DFT results

crystal  symmetry  case  method  remark  ΔEf [eV]  lab value
ordered Zr0.25Ti0.75Si2  No. 8  neutral missing Si atom (site 4 of 6), vs. pure elements, 24 atoms/cell  SevenNet-l3i5 (machine-learned potential)  -  1.5  -
magnesium metal  No. 225  neutral monovacancy, vs. pure elements, 36 atoms/cell  PET-OMat-S (machine-learned potential)  -  0.7  Mg (hcp, P63/mmc): vacancy formation energy = 0.89 eV
TaRe  No. 65  neutral missing Ta atom, Re-rich limit, 32-atom supercell  DFT (LDA)  -  3.1  -
cubic indium germanate  -  neutral Cu at an interstitial site, vs. pure elements, 44 atoms/cell  MACE-MPA-0 (machine-learned potential)  -  3.6  -
C40 chromium disilicide  -  neutral Si-on-Cr antisite, Cr-rich limit, 27-atom supercell  SevenNet-l3i5+D3(BJ) (machine-learned potential)  -  3.8  -
marcasite iron(II) disulfide  -  neutral missing Fe atom, Fe-rich limit, 48-atom supercell  DFT (LDA)  doubtful: it includes the strain energy of another functional's geometry  3.6  -
ordered Sn0.25Ge0.75  No. 186  neutral Sn self-interstitial, Sn-rich limit, 32-atom supercell  MACE-MPA-0 (machine-learned potential)  -  2.1  -
Ni4As3Se5  R3  neutral As-on-Ni antisite (next to 3 As and 3 Se), 24-atom cell, from the pure elements  PET-OMat-S (machine-learned potential)  -  1.7  -
ordered In0.6Al0.4P0.4As0.6  No. 8  neutral Al-on-P antisite (site 2 of 2), vs. pure elements, 30 atoms/cell  DFT (LDA)  doubtful: it includes the strain energy of another functional's geometry  2.8  -
TiWTaC3  Pm  neutral Ta vacancy (site 1 of 2), 24-atom cell, from the pure elements  DFT-PBE  -  4.3  -
NaSr2O6Cl  No. 225  neutral missing Na atom, vs. pure elements, 40 atoms/cell  SevenNet-l3i5 (machine-learned potential)  -  2.8  -
TaW2N3  No. 187  neutral H at an interstitial site, vs. pure elements, 24 atoms/cell  PET-MAD-S 1.6 (machine-learned potential)  -  1.3  -